Computed values

[HSE06] RbKMg2H6 (space group P4/mmm), neutral K vacancy, 40-atom cell: calculated widest gap near the Fermi level = 3.308 eV, calculated gap between filled and empty levels = 0.000 eV
[HSE06] 4H-ZnS (space group P63mc), Br substituting for S (site 1 of 2), 1 in 16: calculated widest gap near the Fermi level = 3.038 eV, calculated gap between filled and empty levels = 0.000 eV [experiment: undoped ZnS (4H, P63mc): band gap = 3.85 eV]